Relaxed structures from a DFT study of these cases:
- interstitial O in Pt2Si (I4/mmm)
- interstitial O next to a vacancy of Si in Pt2Si (I4/mmm)
- off-center O on Pt's site in Pt2Si (I4/mmm)

They can include metastable forms and reference structures, such as a clean host or a free molecule. Learned potentials proposed many of the starting structures, and made any amorphous part.

A periodic cell (OPt143Si72), relaxed in r2SCAN:
216
Lattice="11.8364 -11.8364 0 11.8364 11.8364 0 11.8364 0 11.9089" pbc="T T T"
Si 15.806 -7.869 0.012
Si 11.847 -7.825 0.019
Si 3.951 -3.953 0
Si 11.84 -3.93 0.002
Si 15.782 -3.94 0.007
Si 3.929 0.003 0.001
Si 7.892 0.004 0.007
Si 11.837 -0.001 0.01
Si 7.892 3.937 0.01
Si 11.831 3.933 0.007
Si 15.768 3.943 0.003
Pt 11.82 -9.901 1.408
Pt 1.945 -0.004 1.443
Pt 11.82 9.879 1.427
Pt 9.866 -7.887 1.45
Pt 13.806 -7.888 1.491
Pt 7.894 -5.917 1.468
Pt 11.838 -5.898 1.501
Pt 15.784 -5.912 1.506
Pt 5.92 -3.945 1.487
Pt 9.863 -3.938 1.488
Pt 13.812 -3.937 1.504
Pt 17.757 -3.947 1.492
Pt 3.943 -1.974 1.475
Pt 7.891 -1.97 1.501
Pt 11.837 -1.969 1.515
Pt 15.782 -1.969 1.493
Pt 19.726 -1.981 1.477
Pt 5.913 0.002 1.49
Pt 9.863 0.001 1.506
Pt 13.809 -0.001 1.503
Pt 17.769 -0.003 1.459
Pt 21.678 -0.019 1.512
Pt 3.944 1.977 1.482
Pt 7.891 1.97 1.513
Pt 11.833 1.969 1.512
Pt 15.78 1.968 1.486
Pt 19.736 1.973 1.454
Pt 5.922 3.945 1.508
Pt 9.861 3.939 1.507
Pt 13.805 3.937 1.499
Pt 17.761 3.945 1.465
Pt 7.889 5.913 1.495
Pt 11.831 5.908 1.494
Pt 15.778 5.916 1.486
Pt 9.858 7.875 1.48
Pt 13.8 7.891 1.473
Si 13.794 -9.878 2.933
Si 17.762 1.967 2.948
Si 21.721 1.975 2.942
Si 13.791 9.872 2.93
Si 9.859 -5.913 2.97
Si 13.811 -5.911 2.988
Si 17.76 -5.921 2.993
Si 5.918 -1.972 2.976
Si 9.866 -1.98 2.994
Si 13.807 -1.969 3
Si 17.757 -1.971 2.967
Si 21.705 -1.996 2.963
Si 5.919 1.973 2.991
Si 9.861 1.98 3.002
Si 13.806 1.968 2.994
Si 9.858 5.905 2.991
Si 13.801 5.912 2.976
Si 17.76 5.917 2.964
Pt 19.729 -1.977 4.45
Pt 23.671 -1.977 4.424
Pt 17.756 0 4.449
Pt 25.638 -0.002 4.424
Pt 19.734 1.972 4.423
Pt 23.675 1.974 4.426
Pt 17.758 3.944 4.441
Pt 21.702 3.945 4.435
Pt 13.805 7.891 4.44
Pt 15.77 9.863 4.441
Pt 15.77 -9.866 4.452
Pt 13.807 -7.894 4.453
Pt 17.754 -7.895 4.491
Pt 11.834 -5.911 4.473
Pt 15.781 -5.918 4.479
Pt 19.726 -5.93 4.491
Pt 21.698 -3.954 4.463
Pt 9.864 -3.944 4.482
Pt 13.807 -3.942 4.49
Pt 17.754 -3.946 4.47
Pt 7.887 -1.971 4.482
Pt 11.836 -1.966 4.509
Pt 15.786 -1.972 4.474
Pt 5.91 -0.002 4.469
Pt 9.862 0 4.465
Pt 13.809 0.002 4.497
Pt 21.7 -0.002 4.466
Pt 7.886 1.971 4.508
Pt 11.838 1.975 4.505
Pt 15.789 1.971 4.459
Pt 9.861 3.938 4.508
Pt 13.806 3.943 4.479
Pt 11.834 5.906 4.479
Pt 15.782 5.917 4.452
Pt 19.728 5.922 4.458
Pt 17.754 7.89 4.462
Si 23.673 -3.945 5.941
Si 19.72 0.002 5.938
Si 23.68 -0.002 5.93
Si 27.606 -0.006 5.941
Si 15.789 3.947 5.943
Si 19.731 3.943 5.931
Si 23.668 3.943 5.938
Si 15.779 7.897 5.938
Si 15.776 -7.899 5.956
Si 19.736 -7.909 6.001
Si 11.831 -3.938 5.983
Si 15.78 -3.94 5.968
Si 19.728 -3.946 5.955
Si 7.868 0.005 5.969
Si 11.839 0.021 5.99
Si 15.787 -0.005 5.962
Si 11.822 3.93 5.998
Si 19.729 7.894 5.965
Pt 15.779 -5.922 7.446
Pt 21.702 -3.95 7.442
Pt 17.755 -3.943 7.445
Pt 25.645 -3.942 7.424
Pt 19.73 -1.972 7.431
Pt 23.67 -1.973 7.419
Pt 27.613 -1.975 7.436
Pt 9.845 -0.022 7.419
Pt 17.762 0 7.443
Pt 21.701 -0.001 7.426
Pt 25.639 -0.002 7.425
Pt 15.802 1.974 7.431
Pt 19.731 1.974 7.417
Pt 23.669 1.97 7.42
Pt 27.608 1.967 7.438
Pt 13.812 3.942 7.44
Pt 17.763 3.948 7.428
Pt 21.699 3.945 7.428
Pt 25.637 3.941 7.433
Pt 15.788 5.921 7.425
Pt 19.731 5.918 7.439
Pt 23.668 5.917 7.446
Pt 17.753 7.893 7.44
Pt 19.743 -9.88 7.505
Pt 17.754 -7.9 7.458
Pt 21.696 -7.918 7.488
Pt 19.726 -5.92 7.457
Pt 23.677 -5.92 7.45
Pt 13.808 -3.939 7.466
Pt 11.836 -1.964 7.478
Pt 15.783 -1.969 7.463
Pt 13.813 0.002 7.481
Pt 29.575 -0.005 7.452
Pt 11.799 1.956 7.524
Pt 21.697 7.905 7.472
Pt 19.719 9.863 7.455
Si 17.747 -5.912 8.931
Si 21.703 -5.934 8.93
Si 25.667 -5.894 8.92
Si 17.763 -1.969 8.935
Si 21.704 -1.972 8.924
Si 25.637 -1.971 8.922
Si 29.595 -1.981 8.942
Si 13.875 1.984 8.913
Si 17.77 1.976 8.93
Si 21.699 1.974 8.922
Si 25.633 1.967 8.925
Si 29.572 1.971 8.934
Si 17.76 5.918 8.925
Si 21.695 5.913 8.933
Si 25.643 5.904 8.928
Si 13.81 -1.968 8.971
Si 21.69 9.92 8.98
Si 21.69 -10.191 9.176
O 22.346 -11.19 10.42
Pt 23.882 -9.655 10.42
Pt 21.705 -7.928 10.382
Pt 25.73 -7.806 10.42
Pt 19.728 -5.917 10.41
Pt 23.676 -5.906 10.411
Pt 27.644 -5.893 10.42
Pt 17.756 -3.944 10.42
Pt 21.7 -3.945 10.413
Pt 25.647 -3.937 10.42
Pt 29.586 -3.95 10.42
Pt 15.783 -1.972 10.43
Pt 19.731 -1.969 10.42
Pt 23.67 -1.97 10.421
Pt 27.614 -1.973 10.417
Pt 31.584 -1.952 10.42
Pt 17.755 0 10.427
Pt 21.701 0.001 10.42
Pt 25.64 -0.002 10.419
Pt 29.583 -0.01 10.417
Pt 15.794 1.976 10.429
Pt 19.73 1.97 10.42
Pt 23.669 1.969 10.42
Pt 27.61 1.969 10.42
Pt 31.504 1.964 10.433
Pt 17.763 3.947 10.421
Pt 21.698 3.94 10.422
Pt 25.64 3.94 10.42
Pt 29.556 3.97 10.417
Pt 19.727 5.914 10.424
Pt 23.669 5.91 10.421
Pt 27.614 5.914 10.42
Pt 21.69 7.883 10.424
Pt 25.67 7.856 10.424
Pt 23.665 9.804 10.408
Pt 13.772 0.005 10.459
Si 35.182 -0.01 11.664
Si 19.732 -7.89 11.869
Si 19.731 -3.937 11.905
Si 27.613 -0.005 11.908
Si 31.62 -0.01 11.861
Si 19.719 7.895 11.898
Si 23.671 7.872 11.906

A periodic cell (OPt143Si72), relaxed in r2SCAN:
216
Lattice="11.8364 -11.8364 0 11.8364 11.8364 0 11.8364 0 11.9089" pbc="T T T"
Si 15.78 -7.888 0.002
Si 7.888 -3.939 0.005
Si 11.84 -3.938 0.003
Si 15.776 -3.946 0.002
Si 3.906 0 0.009
Si 7.885 0 0.008
Si 11.846 0 0.003
Si 7.888 3.939 0.005
Si 11.84 3.938 0.003
Si 15.776 3.946 0.002
Si 15.78 7.888 0.002
Pt 11.833 -9.897 1.441
Pt 11.833 9.897 1.441
Pt 9.863 -7.888 1.469
Pt 13.8 -7.896 1.474
Pt 7.892 -5.917 1.485
Pt 11.837 -5.919 1.479
Pt 15.78 -5.918 1.489
Pt 5.92 -3.947 1.492
Pt 9.865 -3.943 1.489
Pt 13.811 -3.941 1.493
Pt 17.761 -3.942 1.48
Pt 3.946 -1.978 1.483
Pt 7.891 -1.97 1.505
Pt 11.84 -1.97 1.501
Pt 15.789 -1.969 1.484
Pt 19.748 -1.955 1.452
Pt 1.958 0 1.466
Pt 5.91 0 1.489
Pt 9.866 0 1.485
Pt 13.818 0 1.488
Pt 17.77 0 1.473
Pt 3.946 1.978 1.483
Pt 7.891 1.97 1.505
Pt 11.84 1.97 1.501
Pt 15.789 1.969 1.484
Pt 19.748 1.955 1.452
Pt 5.92 3.947 1.492
Pt 9.865 3.943 1.489
Pt 13.811 3.941 1.493
Pt 17.761 3.942 1.48
Pt 7.892 5.917 1.485
Pt 11.837 5.919 1.479
Pt 15.78 5.918 1.489
Pt 9.863 7.888 1.469
Pt 13.8 7.896 1.474
Pt 21.75 0 1.715
Si 13.784 -9.881 2.932
Si 13.784 9.881 2.932
Si 9.866 -5.919 2.97
Si 13.805 -5.919 2.971
Si 17.757 -5.916 2.974
Si 5.917 -1.971 2.98
Si 9.867 -1.978 2.983
Si 13.816 -1.967 2.983
Si 17.767 -1.97 2.962
Si 21.713 -2.019 2.991
Si 5.917 1.971 2.98
Si 9.867 1.978 2.983
Si 13.816 1.967 2.983
Si 17.767 1.97 2.962
Si 21.713 2.019 2.991
Si 9.866 5.919 2.97
Si 13.805 5.919 2.971
Si 17.757 5.916 2.974
Pt 15.771 -9.866 4.443
Pt 13.809 -7.895 4.442
Pt 23.672 -1.974 4.45
Pt 25.637 0 4.442
Pt 23.672 1.974 4.45
Pt 13.809 7.895 4.442
Pt 15.771 9.866 4.443
Pt 17.751 -7.892 4.465
Pt 11.84 -5.915 4.463
Pt 15.781 -5.917 4.462
Pt 19.727 -5.923 4.466
Pt 21.701 -3.958 4.471
Pt 9.866 -3.946 4.47
Pt 13.813 -3.944 4.469
Pt 17.754 -3.946 4.458
Pt 7.892 -1.973 4.485
Pt 11.84 -1.972 4.481
Pt 15.79 -1.97 4.465
Pt 19.729 -1.978 4.46
Pt 5.918 0 4.469
Pt 9.867 0 4.455
Pt 13.813 0 4.478
Pt 17.762 0 4.454
Pt 7.892 1.973 4.485
Pt 11.84 1.972 4.481
Pt 15.79 1.97 4.465
Pt 19.729 1.978 4.46
Pt 9.866 3.946 4.47
Pt 13.813 3.944 4.469
Pt 17.754 3.946 4.458
Pt 21.701 3.958 4.471
Pt 11.84 5.915 4.463
Pt 15.781 5.917 4.462
Pt 19.727 5.923 4.466
Pt 17.751 7.892 4.465
Pt 21.69 0 4.559
Si 15.777 -7.894 5.943
Si 23.681 -3.944 5.947
Si 27.614 0 5.937
Si 23.681 3.944 5.947
Si 15.777 7.894 5.943
Si 19.723 -7.89 5.962
Si 11.846 -3.948 5.961
Si 15.781 -3.941 5.957
Si 19.723 -3.945 5.954
Si 7.9 0 5.961
Si 11.837 0 5.964
Si 15.788 0 5.96
Si 19.707 0 5.969
Si 23.687 0 5.957
Si 11.846 3.948 5.961
Si 15.781 3.941 5.957
Si 19.723 3.945 5.954
Si 19.723 7.89 5.962
Pt 19.736 -9.868 7.447
Pt 17.752 -7.893 7.445
Pt 21.707 -7.883 7.438
Pt 15.779 -5.918 7.439
Pt 19.726 -5.917 7.447
Pt 23.677 -5.913 7.446
Pt 17.753 -3.942 7.441
Pt 21.701 -3.946 7.444
Pt 25.648 -3.943 7.435
Pt 19.726 -1.974 7.447
Pt 23.675 -1.974 7.436
Pt 27.617 -1.969 7.43
Pt 25.648 0 7.434
Pt 29.59 0 7.445
Pt 19.726 1.974 7.447
Pt 23.675 1.974 7.436
Pt 27.617 1.969 7.43
Pt 17.753 3.942 7.441
Pt 21.701 3.946 7.444
Pt 25.648 3.943 7.435
Pt 15.779 5.918 7.439
Pt 19.726 5.917 7.447
Pt 23.677 5.913 7.446
Pt 17.752 7.893 7.445
Pt 21.707 7.883 7.438
Pt 19.736 9.868 7.447
Pt 13.812 -3.941 7.455
Pt 11.85 -1.971 7.45
Pt 15.779 -1.971 7.459
Pt 9.874 0 7.459
Pt 13.815 0 7.461
Pt 17.751 0 7.454
Pt 21.701 0 7.465
Pt 11.85 1.971 7.45
Pt 15.779 1.971 7.459
Pt 13.812 3.941 7.455
Si 21.733 -9.856 8.924
Si 17.749 -5.908 8.927
Si 21.701 -5.913 8.936
Si 25.646 -5.913 8.932
Si 17.752 -1.97 8.941
Si 21.703 -1.98 8.936
Si 25.647 -1.972 8.928
Si 29.575 -1.97 8.928
Si 17.752 1.97 8.941
Si 21.703 1.98 8.936
Si 25.647 1.972 8.928
Si 29.575 1.97 8.928
Si 17.749 5.908 8.927
Si 21.701 5.913 8.936
Si 25.646 5.913 8.932
Si 21.733 9.856 8.924
Si 13.808 -1.956 8.964
Si 13.808 1.956 8.964
Pt 31.534 -2.065 10.338
Pt 31.534 2.065 10.338
Pt 23.649 -9.887 10.427
Pt 21.701 -7.877 10.413
Pt 25.649 -7.885 10.415
Pt 19.721 -5.909 10.423
Pt 23.674 -5.917 10.425
Pt 27.609 -5.927 10.421
Pt 29.554 -3.982 10.421
Pt 17.749 -3.939 10.423
Pt 21.701 -3.942 10.426
Pt 25.647 -3.943 10.42
Pt 15.773 -1.966 10.436
Pt 19.726 -1.97 10.427
Pt 23.677 -1.97 10.422
Pt 27.624 -1.968 10.42
Pt 17.746 0 10.435
Pt 21.701 0 10.42
Pt 25.652 0 10.418
Pt 29.647 0 10.438
Pt 15.773 1.966 10.436
Pt 19.726 1.97 10.427
Pt 23.677 1.97 10.422
Pt 27.624 1.968 10.42
Pt 17.749 3.939 10.423
Pt 21.701 3.942 10.426
Pt 25.647 3.943 10.42
Pt 29.554 3.982 10.421
Pt 19.721 5.909 10.423
Pt 23.674 5.917 10.425
Pt 27.609 5.927 10.421
Pt 21.701 7.877 10.413
Pt 25.649 7.885 10.415
Pt 23.649 9.887 10.427
Pt 13.767 0 10.46
O 33.006 0 10.841
Si 34.621 0 11.452
Si 19.725 -7.895 11.899
Si 23.675 -7.917 11.899
Si 27.638 0 11.901
Si 31.67 0 11.889
Si 19.725 7.895 11.899
Si 23.675 7.917 11.899

A periodic cell (OPt143Si72), relaxed in r2SCAN:
216
Lattice="11.8364 -11.8364 0 11.8364 11.8364 0 11.8364 0 11.9089" pbc="T T T"
Si 3.951 -3.949 0.002
Si 15.776 -3.949 0.002
Si 7.883 0 0.004
Si 11.844 0 0.004
Si 3.951 3.949 0.002
Si 15.776 3.949 0.002
Pt 11.828 -9.86 1.471
Pt 9.864 -7.876 1.486
Pt 13.806 -7.887 1.487
Pt 7.891 -5.91 1.493
Pt 11.836 -5.91 1.493
Pt 15.782 -5.918 1.493
Pt 5.916 -3.945 1.493
Pt 9.864 -3.946 1.48
Pt 13.811 -3.945 1.493
Pt 17.758 -3.95 1.487
Pt 3.941 -1.972 1.48
Pt 7.886 -1.975 1.491
Pt 11.841 -1.975 1.491
Pt 15.787 -1.972 1.48
Pt 19.735 -1.976 1.471
Pt 1.953 0 1.463
Pt 5.912 0 1.48
Pt 9.864 0 1.502
Pt 13.815 0 1.48
Pt 17.774 0 1.463
Pt 21.7 0 1.47
Pt 3.941 1.972 1.48
Pt 7.886 1.975 1.491
Pt 11.841 1.975 1.491
Pt 15.787 1.972 1.48
Pt 19.735 1.976 1.471
Pt 5.916 3.945 1.493
Pt 9.864 3.946 1.48
Pt 13.811 3.945 1.493
Pt 17.758 3.95 1.487
Pt 7.891 5.91 1.493
Pt 11.836 5.91 1.493
Pt 15.782 5.918 1.493
Pt 9.864 7.876 1.486
Pt 13.806 7.887 1.487
Pt 11.828 9.86 1.471
Si 13.804 -9.867 2.96
Si 9.864 -5.905 2.988
Si 13.807 -5.912 2.986
Si 17.757 -5.924 2.986
Si 5.911 -1.984 2.977
Si 9.864 -2.001 2.971
Si 13.816 -1.984 2.977
Si 17.759 -1.97 2.96
Si 21.7 -1.979 2.965
Si 5.911 1.984 2.977
Si 9.864 2.001 2.971
Si 13.816 1.984 2.977
Si 17.759 1.97 2.96
Si 21.7 1.979 2.965
Si 9.864 5.905 2.988
Si 13.807 5.912 2.986
Si 17.757 5.924 2.986
Si 13.804 9.867 2.96
Pt 19.729 -1.975 4.441
Pt 23.671 -1.975 4.441
Pt 5.891 0 4.442
Pt 9.864 0 4.361
Pt 13.837 0 4.442
Pt 19.729 1.975 4.441
Pt 23.671 1.975 4.441
Pt 15.772 -9.861 4.463
Pt 13.806 -7.889 4.462
Pt 17.755 -7.891 4.487
Pt 11.834 -5.907 4.482
Pt 15.782 -5.918 4.473
Pt 19.73 -5.93 4.482
Pt 21.7 -3.951 4.461
Pt 9.864 -3.936 4.492
Pt 13.809 -3.946 4.487
Pt 17.758 -3.948 4.462
Pt 7.88 -1.975 4.475
Pt 11.847 -1.975 4.475
Pt 15.792 -1.975 4.463
Pt 17.756 0 4.455
Pt 21.7 0 4.457
Pt 25.644 0 4.455
Pt 7.88 1.975 4.475
Pt 11.847 1.975 4.475
Pt 15.792 1.975 4.463
Pt 9.864 3.936 4.492
Pt 13.809 3.946 4.487
Pt 17.758 3.948 4.462
Pt 21.7 3.951 4.461
Pt 11.834 5.907 4.482
Pt 15.782 5.918 4.473
Pt 19.73 5.93 4.482
Pt 13.806 7.889 4.462
Pt 17.755 7.891 4.487
Pt 15.772 9.861 4.463
Si 19.73 -3.946 5.95
Si 23.67 -3.946 5.95
Si 7.793 0 5.922
Si 11.935 0 5.922
Si 19.726 0 5.942
Si 23.674 0 5.942
Si 19.73 3.946 5.95
Si 23.67 3.946 5.95
Si 15.781 -7.896 5.96
Si 19.744 -7.91 5.993
Si 11.819 -3.926 5.993
Si 15.783 -3.94 5.96
Si 15.782 0 5.962
Si 27.618 0 5.962
Si 11.819 3.926 5.993
Si 15.783 3.94 5.96
Si 15.781 7.896 5.96
Si 19.744 7.91 5.993
Pt 9.864 0 7.05
Pt 15.782 -5.918 7.441
Pt 17.758 -3.944 7.438
Pt 21.7 -3.948 7.443
Pt 25.642 -3.944 7.438
Pt 19.73 -1.971 7.428
Pt 23.67 -1.971 7.428
Pt 17.757 0 7.441
Pt 21.7 0 7.444
Pt 25.643 0 7.441
Pt 19.73 1.971 7.428
Pt 23.67 1.971 7.428
Pt 17.758 3.944 7.438
Pt 21.7 3.948 7.443
Pt 25.642 3.944 7.438
Pt 15.782 5.918 7.441
Pt 19.764 -9.88 7.493
Pt 17.758 -7.894 7.453
Pt 21.7 -7.921 7.504
Pt 19.731 -5.922 7.45
Pt 23.669 -5.922 7.45
Pt 13.805 -3.942 7.453
Pt 11.799 -1.957 7.493
Pt 15.778 -1.971 7.451
Pt 27.622 -1.971 7.451
Pt 13.808 0 7.476
Pt 29.592 0 7.476
Pt 11.799 1.957 7.493
Pt 15.778 1.971 7.451
Pt 27.622 1.971 7.451
Pt 13.805 3.942 7.453
Pt 19.731 5.922 7.45
Pt 23.669 5.922 7.45
Pt 17.758 7.894 7.453
Pt 21.7 7.921 7.504
Pt 19.764 9.88 7.493
Si 17.752 -5.914 8.927
Si 21.7 -5.937 8.935
Si 25.648 -5.914 8.927
Si 13.785 -1.986 8.945
Si 17.76 -1.973 8.928
Si 21.7 -1.969 8.929
Si 25.64 -1.973 8.928
Si 29.615 -1.986 8.945
Si 13.785 1.986 8.945
Si 17.76 1.973 8.928
Si 21.7 1.969 8.929
Si 25.64 1.973 8.928
Si 29.615 1.986 8.945
Si 17.752 5.914 8.927
Si 21.7 5.937 8.935
Si 25.648 5.914 8.927
Si 21.7 -10.134 9.137
Si 21.7 10.134 9.137
O 9.864 0 9.232
Pt 21.7 -7.92 10.427
Pt 25.668 -7.864 10.423
Pt 19.731 -5.921 10.415
Pt 23.669 -5.921 10.415
Pt 27.618 -5.918 10.419
Pt 29.568 -3.973 10.423
Pt 17.755 -3.946 10.416
Pt 21.7 -3.946 10.411
Pt 25.645 -3.946 10.416
Pt 15.777 -1.974 10.414
Pt 19.727 -1.972 10.418
Pt 23.673 -1.972 10.418
Pt 27.623 -1.974 10.414
Pt 13.801 0 10.425
Pt 17.752 0 10.417
Pt 21.7 0 10.449
Pt 25.648 0 10.417
Pt 29.599 0 10.425
Pt 15.777 1.974 10.414
Pt 19.727 1.972 10.418
Pt 23.673 1.972 10.418
Pt 27.623 1.974 10.414
Pt 17.755 3.946 10.416
Pt 21.7 3.946 10.411
Pt 25.645 3.946 10.416
Pt 29.568 3.973 10.423
Pt 19.731 5.921 10.415
Pt 23.669 5.921 10.415
Pt 27.618 5.918 10.419
Pt 21.7 7.92 10.427
Pt 25.668 7.864 10.423
Pt 23.691 -9.856 10.472
Pt 31.545 -1.98 10.472
Pt 31.545 1.98 10.472
Pt 23.691 9.856 10.472
Si 19.723 -7.871 11.906
Si 23.677 -7.871 11.906
Si 19.725 -3.944 11.904
Si 23.675 -3.944 11.904
Si 15.773 0 11.901
Si 27.627 0 11.901
Si 31.634 0 11.862
Si 35.439 0 11.862
Si 19.725 3.944 11.904
Si 23.675 3.944 11.904
Si 19.723 7.871 11.906
Si 23.677 7.871 11.906
